formula & case & functional & remark & change in the electrode's Bader electron count caused by the defect & Q_Bader(H) [e] \\
\hline
interstitial hydrogen in an m-HfO₂(010) stack contacted on both sides by TiN(001) electrodes & 1.7 Å from the electrode's outer plane at interface 1, 9.4×10¹³ per cm² & DFT-HSE06 & one site in one model; includes another atom's leaving its site & -0.38 & -0.64 \\